Relaxed structures from a DFT study of the step H2O(g) → OH* + H* (at the two atoms of one dimer (bare Si and bare Ge)) on otherwise H-covered Si(001)-2×1

They can include metastable forms, forms that only their symmetry keeps from distorting, and reference structures, such as a clean host or a free molecule. Many lattices were held, and may come from another functional. Learned potentials proposed many of the starting structures, and made any amorphous part.

A slab (1 Ge, 46 H and 111 Si atoms), relaxed in r2SCAN+rVV10 with the first 64 atoms held:
158
Lattice="15.3748 0 0 0 15.3748 0 0 0 20" pbc="T T F"
H 1.922 0.789 4.75
H 5.766 0.789 4.75
H 9.609 0.789 4.75
H 13.453 0.789 4.75
H 1.922 3.055 4.75
H 5.766 3.055 4.75
H 9.609 3.055 4.75
H 13.453 3.055 4.75
H 1.922 4.633 4.75
H 5.766 4.633 4.75
H 9.609 4.633 4.75
H 13.453 4.633 4.75
H 1.922 6.899 4.75
H 5.766 6.899 4.75
H 9.609 6.899 4.75
H 13.453 6.899 4.75
H 1.922 8.476 4.75
H 5.766 8.476 4.75
H 9.609 8.476 4.75
H 13.453 8.476 4.75
H 1.922 10.742 4.75
H 5.766 10.742 4.75
H 9.609 10.742 4.75
H 13.453 10.742 4.75
H 1.922 12.32 4.75
H 5.766 12.32 4.75
H 9.609 12.32 4.75
H 13.453 12.32 4.75
H 1.922 14.586 4.75
H 5.766 14.586 4.75
H 9.609 14.586 4.75
H 13.453 14.586 4.75
Si 1.922 1.922 5.718
Si 5.766 1.922 5.718
Si 9.609 1.922 5.718
Si 13.453 1.922 5.718
Si 1.922 5.766 5.718
Si 5.766 5.766 5.718
Si 9.609 5.766 5.718
Si 13.453 5.766 5.718
Si 1.922 9.609 5.718
Si 5.766 9.609 5.718
Si 9.609 9.609 5.718
Si 13.453 9.609 5.718
Si 1.922 13.453 5.718
Si 5.766 13.453 5.718
Si 9.609 13.453 5.718
Si 13.453 13.453 5.718
Si 0 1.922 7.077
Si 3.844 1.922 7.077
Si 7.687 1.922 7.077
Si 11.531 1.922 7.077
Si 0 5.766 7.077
Si 3.844 5.766 7.077
Si 7.687 5.766 7.077
Si 11.531 5.766 7.077
Si 0 9.609 7.077
Si 3.844 9.609 7.077
Si 7.687 9.609 7.077
Si 11.531 9.609 7.077
Si 0 13.453 7.077
Si 3.844 13.453 7.077
Si 7.687 13.453 7.077
Si 11.531 13.453 7.077
Si 3.878 0 8.435
Si 7.656 0 8.433
Si 11.565 0 8.433
Si 15.345 0 8.431
Si 3.873 3.843 8.432
Si 7.65 3.843 8.429
Si 11.564 3.845 8.434
Si 15.338 3.845 8.435
Si 3.875 7.687 8.432
Si 7.662 7.687 8.436
Si 11.571 7.687 8.435
Si 15.341 7.687 8.434
Si 3.873 11.531 8.432
Si 7.65 11.532 8.429
Si 11.564 11.53 8.434
Si 15.338 11.53 8.435
Si 1.923 0 9.706
Si 9.61 0 9.704
Si 1.919 3.844 9.706
Si 9.602 3.839 9.699
Si 1.922 7.687 9.706
Si 9.618 7.687 9.711
Si 1.919 11.531 9.706
Si 9.602 11.535 9.699
Si 5.769 0 9.876
Si 13.457 0 9.87
Si 5.763 3.839 9.87
Si 13.45 3.85 9.881
Si 5.769 7.687 9.868
Si 13.457 7.687 9.883
Si 5.763 11.535 9.87
Si 13.451 11.525 9.881
Si 1.923 1.922 11.02
Si 9.613 1.922 11.018
Si 1.921 5.766 11.021
Si 9.648 5.761 11.024
Si 1.921 9.609 11.021
Si 9.648 9.614 11.024
Si 1.923 13.453 11.02
Si 9.613 13.453 11.017
Si 5.768 1.923 11.278
Si 13.457 1.921 11.27
Si 5.757 5.766 11.265
Si 13.442 5.769 11.291
Si 5.757 9.609 11.265
Si 13.442 9.605 11.291
Si 5.768 13.452 11.278
Si 13.457 13.454 11.27
Si 0.111 1.922 12.512
Si 3.735 1.922 12.513
Si 7.803 1.923 12.514
Si 11.428 1.921 12.507
Si 7.785 5.729 12.508
Si 0.109 5.768 12.514
Si 3.733 5.764 12.514
Si 0.109 9.607 12.514
Si 3.733 9.61 12.514
Si 7.785 9.645 12.508
Si 0.111 13.452 12.513
Si 3.735 13.453 12.513
Si 7.804 13.451 12.514
Si 11.428 13.454 12.506
Si 11.422 5.814 12.554
Si 11.422 9.561 12.554
Si 8.76 7.687 13.305
Si 0.719 0 13.73
Si 3.126 0 13.731
Si 8.414 0 13.732
Si 10.822 0 13.725
Si 0.718 3.845 13.731
Si 3.126 3.842 13.732
Si 8.447 3.833 13.738
Si 10.852 3.851 13.722
Si 0.722 7.687 13.734
Si 3.129 7.687 13.732
Si 0.718 11.53 13.731
Si 3.126 11.533 13.732
Si 8.447 11.541 13.738
Si 10.852 11.524 13.722
Ge 11.026 7.688 14.1
H 0.185 0 15.124
H 3.662 0 15.124
H 7.88 -0.001 15.126
H 11.356 0 15.119
H 0.186 3.842 15.125
H 3.663 3.844 15.125
H 11.366 3.828 15.123
H 7.895 3.856 15.124
H 0.192 7.687 15.129
H 3.67 7.688 15.124
H 0.186 11.532 15.125
H 3.663 11.531 15.125
H 7.895 11.518 15.123
H 11.366 11.548 15.123

A slab (1 Ge, 46 H and 111 Si atoms), relaxed in rev-vdW-DF2 with the first 64 atoms held:
158
Lattice="15.3748 0 0 0 15.3748 0 0 0 20" pbc="T T F"
H 1.922 0.789 4.75
H 5.766 0.789 4.75
H 9.609 0.789 4.75
H 13.453 0.789 4.75
H 1.922 3.055 4.75
H 5.766 3.055 4.75
H 9.609 3.055 4.75
H 13.453 3.055 4.75
H 1.922 4.633 4.75
H 5.766 4.633 4.75
H 9.609 4.633 4.75
H 13.453 4.633 4.75
H 1.922 6.899 4.75
H 5.766 6.899 4.75
H 9.609 6.899 4.75
H 13.453 6.899 4.75
H 1.922 8.476 4.75
H 5.766 8.476 4.75
H 9.609 8.476 4.75
H 13.453 8.476 4.75
H 1.922 10.742 4.75
H 5.766 10.742 4.75
H 9.609 10.742 4.75
H 13.453 10.742 4.75
H 1.922 12.32 4.75
H 5.766 12.32 4.75
H 9.609 12.32 4.75
H 13.453 12.32 4.75
H 1.922 14.586 4.75
H 5.766 14.586 4.75
H 9.609 14.586 4.75
H 13.453 14.586 4.75
Si 1.922 1.922 5.718
Si 5.766 1.922 5.718
Si 9.609 1.922 5.718
Si 13.453 1.922 5.718
Si 1.922 5.766 5.718
Si 5.766 5.766 5.718
Si 9.609 5.766 5.718
Si 13.453 5.766 5.718
Si 1.922 9.609 5.718
Si 5.766 9.609 5.718
Si 9.609 9.609 5.718
Si 13.453 9.609 5.718
Si 1.922 13.453 5.718
Si 5.766 13.453 5.718
Si 9.609 13.453 5.718
Si 13.453 13.453 5.718
Si 0 1.922 7.077
Si 3.844 1.922 7.077
Si 7.687 1.922 7.077
Si 11.531 1.922 7.077
Si 0 5.766 7.077
Si 3.844 5.766 7.077
Si 7.687 5.766 7.077
Si 11.531 5.766 7.077
Si 0 9.609 7.077
Si 3.844 9.609 7.077
Si 7.687 9.609 7.077
Si 11.531 9.609 7.077
Si 0 13.453 7.077
Si 3.844 13.453 7.077
Si 7.687 13.453 7.077
Si 11.531 13.453 7.077
Si 3.879 0 8.446
Si 7.657 0 8.445
Si 11.566 0 8.444
Si 15.345 0 8.443
Si 3.872 3.843 8.443
Si 7.651 3.843 8.441
Si 11.563 3.845 8.445
Si 15.338 3.845 8.446
Si 3.874 7.687 8.444
Si 7.661 7.687 8.446
Si 11.57 7.687 8.446
Si 15.341 7.687 8.445
Si 3.872 11.531 8.443
Si 7.651 11.532 8.441
Si 11.563 11.53 8.446
Si 15.338 11.53 8.446
Si 1.924 0 9.729
Si 9.612 0 9.727
Si 1.919 3.843 9.729
Si 9.603 3.84 9.724
Si 1.921 7.687 9.729
Si 9.616 7.687 9.733
Si 1.919 11.531 9.729
Si 9.603 11.534 9.724
Si 5.769 0 9.896
Si 13.458 0 9.889
Si 5.763 3.839 9.889
Si 13.451 3.849 9.899
Si 5.769 7.687 9.886
Si 13.457 7.687 9.9
Si 5.763 11.536 9.889
Si 13.451 11.525 9.899
Si 1.923 1.922 11.054
Si 9.615 1.921 11.051
Si 1.92 5.765 11.053
Si 9.649 5.764 11.058
Si 1.921 9.609 11.053
Si 9.649 9.61 11.059
Si 1.923 13.453 11.054
Si 9.615 13.453 11.051
Si 5.768 1.923 11.306
Si 13.457 1.921 11.298
Si 5.756 5.766 11.29
Si 13.44 5.769 11.316
Si 5.756 9.608 11.29
Si 13.441 9.605 11.316
Si 5.769 13.452 11.305
Si 13.457 13.454 11.297
Si 11.432 1.922 12.548
Si 7.781 5.732 12.548
Si 7.781 9.642 12.548
Si 11.432 13.453 12.548
Si 0.108 1.922 12.553
Si 3.738 1.922 12.554
Si 7.802 1.924 12.553
Si 0.105 5.767 12.552
Si 3.735 5.764 12.554
Si 11.426 5.826 12.598
Si 11.427 9.549 12.598
Si 0.105 9.607 12.552
Si 3.736 9.61 12.554
Si 0.108 13.453 12.553
Si 3.738 13.453 12.554
Si 7.802 13.45 12.553
Si 8.769 7.687 13.369
Si 0.714 0 13.783
Si 3.131 0 13.784
Si 8.409 0 13.782
Si 10.826 0 13.777
Si 0.713 3.845 13.782
Si 3.13 3.842 13.784
Si 8.446 3.835 13.787
Si 10.86 3.857 13.77
Si 0.716 7.687 13.783
Si 3.133 7.687 13.783
Si 0.713 11.529 13.782
Si 3.13 11.532 13.784
Si 8.446 11.54 13.787
Si 10.86 11.518 13.769
Ge 11.062 7.687 14.201
H 0.169 -0.001 15.186
H 3.678 0 15.186
H 7.863 -0.001 15.185
H 11.371 0 15.181
H 0.17 3.843 15.186
H 3.678 3.845 15.186
H 11.381 3.831 15.182
H 7.882 3.855 15.182
H 0.176 7.687 15.187
H 3.682 7.688 15.184
H 0.17 11.531 15.186
H 3.678 11.53 15.186
H 7.883 11.518 15.182
H 11.381 11.545 15.182

A slab (1 Ge, 46 H and 111 Si atoms), relaxed in PBEsol with the first 64 atoms held:
158
Lattice="15.3748 0 0 0 15.3748 0 0 0 20" pbc="T T F"
H 1.922 0.789 4.75
H 5.766 0.789 4.75
H 9.609 0.789 4.75
H 13.453 0.789 4.75
H 1.922 3.055 4.75
H 5.766 3.055 4.75
H 9.609 3.055 4.75
H 13.453 3.055 4.75
H 1.922 4.633 4.75
H 5.766 4.633 4.75
H 9.609 4.633 4.75
H 13.453 4.633 4.75
H 1.922 6.899 4.75
H 5.766 6.899 4.75
H 9.609 6.899 4.75
H 13.453 6.899 4.75
H 1.922 8.476 4.75
H 5.766 8.476 4.75
H 9.609 8.476 4.75
H 13.453 8.476 4.75
H 1.922 10.742 4.75
H 5.766 10.742 4.75
H 9.609 10.742 4.75
H 13.453 10.742 4.75
H 1.922 12.32 4.75
H 5.766 12.32 4.75
H 9.609 12.32 4.75
H 13.453 12.32 4.75
H 1.922 14.586 4.75
H 5.766 14.586 4.75
H 9.609 14.586 4.75
H 13.453 14.586 4.75
Si 1.922 1.922 5.718
Si 5.766 1.922 5.718
Si 9.609 1.922 5.718
Si 13.453 1.922 5.718
Si 1.922 5.766 5.718
Si 5.766 5.766 5.718
Si 9.609 5.766 5.718
Si 13.453 5.766 5.718
Si 1.922 9.609 5.718
Si 5.766 9.609 5.718
Si 9.609 9.609 5.718
Si 13.453 9.609 5.718
Si 1.922 13.453 5.718
Si 5.766 13.453 5.718
Si 9.609 13.453 5.718
Si 13.453 13.453 5.718
Si 0 1.922 7.077
Si 3.844 1.922 7.077
Si 7.687 1.922 7.077
Si 11.531 1.922 7.077
Si 0 5.766 7.077
Si 3.844 5.766 7.077
Si 7.687 5.766 7.077
Si 11.531 5.766 7.077
Si 0 9.609 7.077
Si 3.844 9.609 7.077
Si 7.687 9.609 7.077
Si 11.531 9.609 7.077
Si 0 13.453 7.077
Si 3.844 13.453 7.077
Si 7.687 13.453 7.077
Si 11.531 13.453 7.077
Si 3.88 0 8.434
Si 7.654 0 8.433
Si 11.567 0 8.432
Si 15.342 0 8.43
Si 3.874 3.843 8.431
Si 7.648 3.843 8.428
Si 11.566 3.845 8.433
Si 15.335 3.845 8.434
Si 3.877 7.687 8.431
Si 7.661 7.687 8.435
Si 11.573 7.687 8.434
Si 15.339 7.687 8.433
Si 3.874 11.532 8.431
Si 7.648 11.532 8.428
Si 11.566 11.53 8.433
Si 15.335 11.53 8.434
Si 1.923 0 9.703
Si 9.611 0 9.703
Si 1.919 3.844 9.703
Si 9.602 3.839 9.696
Si 1.922 7.687 9.703
Si 9.618 7.687 9.711
Si 1.919 11.531 9.703
Si 9.602 11.535 9.696
Si 5.769 0 9.876
Si 13.457 0 9.87
Si 5.762 3.838 9.869
Si 13.45 3.851 9.882
Si 5.769 7.687 9.866
Si 13.458 7.687 9.883
Si 5.762 11.536 9.869
Si 13.45 11.524 9.882
Si 1.923 1.922 11.019
Si 9.614 1.922 11.017
Si 1.921 5.765 11.019
Si 9.649 5.761 11.024
Si 1.921 9.609 11.019
Si 9.649 9.614 11.024
Si 1.923 13.453 11.019
Si 9.614 13.453 11.017
Si 5.768 1.923 11.276
Si 13.456 1.921 11.268
Si 5.756 5.765 11.259
Si 13.439 5.77 11.289
Si 5.756 9.609 11.259
Si 13.439 9.605 11.289
Si 5.769 13.452 11.276
Si 13.456 13.454 11.268
Si 0.11 1.922 12.509
Si 3.736 1.922 12.51
Si 7.803 1.924 12.51
Si 11.429 1.923 12.505
Si 7.782 5.727 12.5
Si 0.107 5.768 12.508
Si 3.734 5.765 12.511
Si 0.107 9.607 12.508
Si 3.734 9.61 12.511
Si 7.782 9.648 12.5
Si 0.11 13.452 12.509
Si 3.736 13.453 12.51
Si 7.803 13.45 12.51
Si 11.429 13.452 12.505
Si 11.422 5.829 12.555
Si 11.423 9.546 12.555
Si 8.788 7.687 13.26
Si 0.723 0 13.723
Si 3.123 0 13.724
Si 8.418 0 13.724
Si 10.818 0 13.718
Si 0.722 3.846 13.722
Si 3.122 3.842 13.725
Si 8.455 3.835 13.728
Si 10.852 3.859 13.712
Si 0.726 7.687 13.724
Si 3.126 7.687 13.725
Si 0.722 11.529 13.722
Si 3.122 11.532 13.725
Si 8.455 11.54 13.728
Si 10.853 11.516 13.712
Ge 11.033 7.688 14.122
H 0.19 -0.001 15.132
H 3.657 0 15.133
H 7.885 -0.001 15.133
H 11.35 0 15.127
H 0.191 3.843 15.132
H 3.657 3.845 15.133
H 11.359 3.832 15.132
H 7.901 3.861 15.128
H 0.197 7.687 15.134
H 3.664 7.688 15.132
H 0.191 11.531 15.132
H 3.657 11.531 15.133
H 7.902 11.512 15.128
H 11.359 11.543 15.131

A slab (1 Ge, 48 H, 1 O and 111 Si atoms), relaxed in r2SCAN+rVV10 with the first 64 atoms held:
161
Lattice="15.3748 0 0 0 15.3748 0 0 0 21" pbc="T T F"
H 1.922 0.789 4.75
H 5.766 0.789 4.75
H 9.609 0.789 4.75
H 13.453 0.789 4.75
H 1.922 3.055 4.75
H 5.766 3.055 4.75
H 9.609 3.055 4.75
H 13.453 3.055 4.75
H 1.922 4.633 4.75
H 5.766 4.633 4.75
H 9.609 4.633 4.75
H 13.453 4.633 4.75
H 1.922 6.899 4.75
H 5.766 6.899 4.75
H 9.609 6.899 4.75
H 13.453 6.899 4.75
H 1.922 8.476 4.75
H 5.766 8.476 4.75
H 9.609 8.476 4.75
H 13.453 8.476 4.75
H 1.922 10.742 4.75
H 5.766 10.742 4.75
H 9.609 10.742 4.75
H 13.453 10.742 4.75
H 1.922 12.32 4.75
H 5.766 12.32 4.75
H 9.609 12.32 4.75
H 13.453 12.32 4.75
H 1.922 14.586 4.75
H 5.766 14.586 4.75
H 9.609 14.586 4.75
H 13.453 14.586 4.75
Si 1.922 1.922 5.718
Si 5.766 1.922 5.718
Si 9.609 1.922 5.718
Si 13.453 1.922 5.718
Si 1.922 5.766 5.718
Si 5.766 5.766 5.718
Si 9.609 5.766 5.718
Si 13.453 5.766 5.718
Si 1.922 9.609 5.718
Si 5.766 9.609 5.718
Si 9.609 9.609 5.718
Si 13.453 9.609 5.718
Si 1.922 13.453 5.718
Si 5.766 13.453 5.718
Si 9.609 13.453 5.718
Si 13.453 13.453 5.718
Si 0 1.922 7.077
Si 3.844 1.922 7.077
Si 7.687 1.922 7.077
Si 11.531 1.922 7.077
Si 0 5.766 7.077
Si 3.844 5.766 7.077
Si 7.687 5.766 7.077
Si 11.531 5.766 7.077
Si 0 9.609 7.077
Si 3.844 9.609 7.077
Si 7.687 9.609 7.077
Si 11.531 9.609 7.077
Si 0 13.453 7.077
Si 3.844 13.453 7.077
Si 7.687 13.453 7.077
Si 11.531 13.453 7.077
Si 3.877 0 8.433
Si 7.655 0 8.432
Si 11.564 0 8.433
Si 15.342 0 8.433
Si 3.875 3.843 8.431
Si 7.655 3.844 8.433
Si 11.562 3.844 8.435
Si 15.342 3.843 8.432
Si 3.877 7.687 8.432
Si 7.657 7.687 8.434
Si 11.565 7.687 8.434
Si 15.341 7.687 8.434
Si 3.876 11.532 8.431
Si 7.655 11.531 8.433
Si 11.562 11.53 8.435
Si 15.342 11.532 8.432
Si 1.922 0 9.705
Si 9.609 0 9.705
Si 1.922 3.843 9.704
Si 9.607 3.847 9.71
Si 1.922 7.687 9.704
Si 9.612 7.687 9.709
Si 1.922 11.532 9.705
Si 9.607 11.527 9.71
Si 5.766 0 9.873
Si 13.454 0 9.873
Si 5.764 3.841 9.869
Si 13.454 3.843 9.872
Si 5.767 7.687 9.872
Si 13.453 7.687 9.876
Si 5.764 11.534 9.87
Si 13.454 11.532 9.872
Si 1.922 1.922 11.02
Si 9.609 1.922 11.019
Si 1.922 5.765 11.018
Si 9.613 5.77 11.028
Si 1.922 9.609 11.018
Si 9.613 9.605 11.029
Si 1.922 13.453 11.02
Si 9.609 13.453 11.019
Si 5.767 1.922 11.273
Si 13.453 1.921 11.274
Si 5.768 5.761 11.268
Si 13.456 5.763 11.275
Si 5.768 9.613 11.268
Si 13.457 9.612 11.275
Si 5.767 13.453 11.273
Si 13.453 13.454 11.274
Si 0.11 1.921 12.513
Si 3.736 1.921 12.511
Si 7.798 1.922 12.513
Si 11.421 1.917 12.511
Si 11.43 5.747 12.515
Si 0.113 5.765 12.513
Si 3.737 5.762 12.506
Si 7.792 5.766 12.517
Si 0.113 9.61 12.513
Si 3.737 9.613 12.507
Si 7.792 9.608 12.517
Si 11.43 9.628 12.515
Si 0.11 13.453 12.513
Si 3.736 13.454 12.511
Si 7.798 13.452 12.513
Si 11.421 13.457 12.511
Si 0.719 0 13.731
Si 3.127 0 13.73
Si 8.405 0 13.73
Si 10.812 0 13.73
Si 0.72 3.843 13.731
Si 3.128 3.843 13.728
Si 8.407 3.842 13.732
Si 10.815 3.833 13.734
Si 0.722 7.687 13.73
Si 3.13 7.687 13.72
Si 0.72 11.532 13.731
Si 3.127 11.532 13.729
Si 8.407 11.532 13.733
Si 10.815 11.542 13.734
Si 8.379 7.687 13.759
Ge 10.824 7.688 13.777
H 0.185 0 15.125
H 3.662 0 15.123
H 7.871 0 15.124
H 11.348 0 15.123
H 0.187 3.844 15.125
H 3.664 3.847 15.122
H 7.871 3.837 15.125
H 11.35 3.833 15.127
H 0.195 7.687 15.127
H 3.673 7.687 15.114
H 0.187 11.53 15.125
H 3.664 11.529 15.122
H 7.871 11.537 15.126
H 11.35 11.543 15.127
H 11.372 7.687 15.213
O 7.883 7.686 15.342
H 6.937 7.675 15.511

A slab (1 Ge, 48 H, 1 O and 111 Si atoms), relaxed in rev-vdW-DF2 with the first 64 atoms held:
161
Lattice="15.3748 0 0 0 15.3748 0 0 0 21" pbc="T T F"
H 1.922 0.789 4.75
H 5.766 0.789 4.75
H 9.609 0.789 4.75
H 13.453 0.789 4.75
H 1.922 3.055 4.75
H 5.766 3.055 4.75
H 9.609 3.055 4.75
H 13.453 3.055 4.75
H 1.922 4.633 4.75
H 5.766 4.633 4.75
H 9.609 4.633 4.75
H 13.453 4.633 4.75
H 1.922 6.899 4.75
H 5.766 6.899 4.75
H 9.609 6.899 4.75
H 13.453 6.899 4.75
H 1.922 8.476 4.75
H 5.766 8.476 4.75
H 9.609 8.476 4.75
H 13.453 8.476 4.75
H 1.922 10.742 4.75
H 5.766 10.742 4.75
H 9.609 10.742 4.75
H 13.453 10.742 4.75
H 1.922 12.32 4.75
H 5.766 12.32 4.75
H 9.609 12.32 4.75
H 13.453 12.32 4.75
H 1.922 14.586 4.75
H 5.766 14.586 4.75
H 9.609 14.586 4.75
H 13.453 14.586 4.75
Si 1.922 1.922 5.718
Si 5.766 1.922 5.718
Si 9.609 1.922 5.718
Si 13.453 1.922 5.718
Si 1.922 5.766 5.718
Si 5.766 5.766 5.718
Si 9.609 5.766 5.718
Si 13.453 5.766 5.718
Si 1.922 9.609 5.718
Si 5.766 9.609 5.718
Si 9.609 9.609 5.718
Si 13.453 9.609 5.718
Si 1.922 13.453 5.718
Si 5.766 13.453 5.718
Si 9.609 13.453 5.718
Si 13.453 13.453 5.718
Si 0 1.922 7.077
Si 3.844 1.922 7.077
Si 7.687 1.922 7.077
Si 11.531 1.922 7.077
Si 0 5.766 7.077
Si 3.844 5.766 7.077
Si 7.687 5.766 7.077
Si 11.531 5.766 7.077
Si 0 9.609 7.077
Si 3.844 9.609 7.077
Si 7.687 9.609 7.077
Si 11.531 9.609 7.077
Si 0 13.453 7.077
Si 3.844 13.453 7.077
Si 7.687 13.453 7.077
Si 11.531 13.453 7.077
Si 3.877 0 8.444
Si 7.654 0 8.443
Si 11.564 0 8.444
Si 15.342 0 8.444
Si 3.875 3.843 8.442
Si 7.655 3.844 8.443
Si 11.562 3.845 8.446
Si 15.342 3.843 8.443
Si 3.878 7.687 8.444
Si 7.658 7.687 8.446
Si 11.565 7.687 8.445
Si 15.341 7.687 8.445
Si 3.875 11.532 8.442
Si 7.655 11.531 8.443
Si 11.562 11.53 8.446
Si 15.342 11.532 8.443
Si 1.922 0 9.727
Si 9.609 0 9.726
Si 1.921 3.843 9.727
Si 9.607 3.848 9.732
Si 1.922 7.687 9.726
Si 9.613 7.687 9.732
Si 1.921 11.532 9.726
Si 9.607 11.527 9.732
Si 5.766 0 9.892
Si 13.454 0 9.892
Si 5.764 3.84 9.888
Si 13.454 3.842 9.892
Si 5.767 7.687 9.892
Si 13.453 7.687 9.896
Si 5.764 11.534 9.888
Si 13.454 11.532 9.892
Si 1.922 1.922 11.052
Si 9.608 1.922 11.051
Si 1.922 5.765 11.05
Si 9.614 5.77 11.062
Si 1.922 9.609 11.05
Si 9.614 9.605 11.062
Si 1.922 13.453 11.052
Si 9.608 13.453 11.051
Si 5.766 1.922 11.3
Si 13.453 1.921 11.301
Si 5.768 5.76 11.294
Si 13.457 5.762 11.302
Si 5.768 9.614 11.294
Si 13.457 9.612 11.302
Si 5.767 13.453 11.3
Si 13.453 13.454 11.301
Si 11.424 1.917 12.55
Si 3.741 5.762 12.545
Si 3.741 9.613 12.545
Si 11.424 13.458 12.55
Si 0.107 1.922 12.552
Si 3.738 1.921 12.55
Si 7.794 1.922 12.552
Si 11.433 5.744 12.556
Si 0.111 5.765 12.553
Si 7.788 5.764 12.556
Si 0.111 9.61 12.553
Si 7.788 9.61 12.557
Si 11.434 9.63 12.556
Si 0.107 13.453 12.552
Si 3.738 13.454 12.55
Si 7.795 13.453 12.552
Si 0.715 0 13.782
Si 3.131 0 13.782
Si 8.4 0 13.781
Si 10.816 0 13.781
Si 0.716 3.843 13.783
Si 3.133 3.843 13.78
Si 8.402 3.841 13.784
Si 10.819 3.831 13.785
Si 0.719 7.687 13.783
Si 3.137 7.687 13.771
Si 8.372 7.687 13.808
Ge 10.831 7.687 13.835
Si 0.716 11.532 13.783
Si 3.132 11.532 13.78
Si 8.402 11.534 13.784
Si 10.819 11.544 13.785
H 0.169 0 15.186
H 3.678 0 15.184
H 7.854 -0.001 15.184
H 11.364 0 15.183
H 0.172 3.844 15.186
H 3.681 3.847 15.182
H 7.854 3.835 15.185
H 11.366 3.83 15.188
H 0.181 7.687 15.189
H 3.694 7.688 15.173
H 0.172 11.53 15.186
H 3.681 11.529 15.182
H 7.855 11.539 15.186
H 11.366 11.546 15.188
H 11.391 7.688 15.282
O 7.868 7.685 15.407
H 6.91 7.681 15.571

A slab (1 Ge, 48 H, 1 O and 111 Si atoms), relaxed in PBEsol with the first 64 atoms held:
161
Lattice="15.3748 0 0 0 15.3748 0 0 0 21" pbc="T T F"
H 1.922 0.789 4.75
H 5.766 0.789 4.75
H 9.609 0.789 4.75
H 13.453 0.789 4.75
H 1.922 3.055 4.75
H 5.766 3.055 4.75
H 9.609 3.055 4.75
H 13.453 3.055 4.75
H 1.922 4.633 4.75
H 5.766 4.633 4.75
H 9.609 4.633 4.75
H 13.453 4.633 4.75
H 1.922 6.899 4.75
H 5.766 6.899 4.75
H 9.609 6.899 4.75
H 13.453 6.899 4.75
H 1.922 8.476 4.75
H 5.766 8.476 4.75
H 9.609 8.476 4.75
H 13.453 8.476 4.75
H 1.922 10.742 4.75
H 5.766 10.742 4.75
H 9.609 10.742 4.75
H 13.453 10.742 4.75
H 1.922 12.32 4.75
H 5.766 12.32 4.75
H 9.609 12.32 4.75
H 13.453 12.32 4.75
H 1.922 14.586 4.75
H 5.766 14.586 4.75
H 9.609 14.586 4.75
H 13.453 14.586 4.75
Si 1.922 1.922 5.718
Si 5.766 1.922 5.718
Si 9.609 1.922 5.718
Si 13.453 1.922 5.718
Si 1.922 5.766 5.718
Si 5.766 5.766 5.718
Si 9.609 5.766 5.718
Si 13.453 5.766 5.718
Si 1.922 9.609 5.718
Si 5.766 9.609 5.718
Si 9.609 9.609 5.718
Si 13.453 9.609 5.718
Si 1.922 13.453 5.718
Si 5.766 13.453 5.718
Si 9.609 13.453 5.718
Si 13.453 13.453 5.718
Si 0 1.922 7.077
Si 3.844 1.922 7.077
Si 7.687 1.922 7.077
Si 11.531 1.922 7.077
Si 0 5.766 7.077
Si 3.844 5.766 7.077
Si 7.687 5.766 7.077
Si 11.531 5.766 7.077
Si 0 9.609 7.077
Si 3.844 9.609 7.077
Si 7.687 9.609 7.077
Si 11.531 9.609 7.077
Si 0 13.453 7.077
Si 3.844 13.453 7.077
Si 7.687 13.453 7.077
Si 11.531 13.453 7.077
Si 3.879 0 8.432
Si 7.652 0 8.431
Si 11.566 0 8.432
Si 15.34 0 8.432
Si 3.877 3.843 8.431
Si 7.653 3.844 8.432
Si 11.563 3.845 8.434
Si 15.34 3.843 8.431
Si 3.88 7.687 8.432
Si 7.655 7.687 8.434
Si 11.566 7.687 8.433
Si 15.339 7.687 8.433
Si 3.877 11.532 8.431
Si 7.653 11.531 8.432
Si 11.563 11.53 8.434
Si 15.34 11.531 8.431
Si 1.922 0 9.703
Si 9.609 0 9.701
Si 1.921 3.843 9.702
Si 9.606 3.848 9.708
Si 1.922 7.687 9.702
Si 9.612 7.687 9.707
Si 1.921 11.532 9.702
Si 9.606 11.526 9.708
Si 5.766 0 9.873
Si 13.454 0 9.872
Si 5.764 3.842 9.87
Si 13.453 3.843 9.872
Si 5.767 7.687 9.874
Si 13.453 7.687 9.876
Si 5.764 11.533 9.87
Si 13.453 11.532 9.872
Si 1.922 1.922 11.019
Si 9.609 1.922 11.018
Si 1.922 5.765 11.017
Si 9.613 5.771 11.029
Si 1.922 9.609 11.017
Si 9.613 9.604 11.029
Si 1.922 13.453 11.019
Si 9.609 13.453 11.018
Si 5.767 1.922 11.271
Si 13.453 1.921 11.271
Si 5.768 5.762 11.267
Si 13.456 5.763 11.273
Si 5.768 9.613 11.267
Si 13.456 9.612 11.273
Si 5.767 13.453 11.271
Si 13.453 13.454 11.271
Si 0.109 1.921 12.509
Si 3.736 1.921 12.508
Si 7.797 1.922 12.509
Si 11.422 1.917 12.507
Si 11.43 5.747 12.513
Si 0.112 5.764 12.51
Si 3.738 5.762 12.503
Si 7.791 5.767 12.516
Si 0.112 9.61 12.51
Si 3.738 9.613 12.503
Si 7.791 9.607 12.517
Si 11.43 9.628 12.513
Si 0.109 13.453 12.509
Si 3.736 13.454 12.508
Si 7.797 13.453 12.509
Si 11.422 13.458 12.507
Si 0.722 0 13.724
Si 3.122 0 13.723
Si 8.409 0 13.723
Si 10.808 0 13.723
Si 0.723 3.843 13.724
Si 3.123 3.843 13.722
Si 8.411 3.841 13.724
Si 10.811 3.832 13.726
Si 0.725 7.687 13.724
Si 3.126 7.687 13.713
Si 0.723 11.532 13.724
Si 3.123 11.532 13.722
Si 8.411 11.533 13.724
Si 10.811 11.543 13.726
Si 8.385 7.687 13.76
Ge 10.825 7.688 13.773
H 0.189 -0.001 15.133
H 3.657 0 15.132
H 7.875 0 15.132
H 11.344 0 15.131
H 0.19 3.843 15.133
H 3.659 3.846 15.13
H 7.877 3.835 15.132
H 11.345 3.831 15.134
H 0.199 7.687 15.135
H 3.667 7.687 15.121
H 0.19 11.53 15.133
H 3.659 11.53 15.13
H 7.877 11.539 15.132
H 11.345 11.544 15.134
H 11.374 7.688 15.217
O 7.9 7.685 15.357
H 6.943 7.679 15.523
